Simulation summary

1. rhombohedral PtHg2GaPb2 (space group R-3m), point defect Ge_Ga, 1/4 substitution: DFT (r2SCAN) (remark: doubtful: it includes the strain energy of another functional's geometry) substitution energy 0.55 eV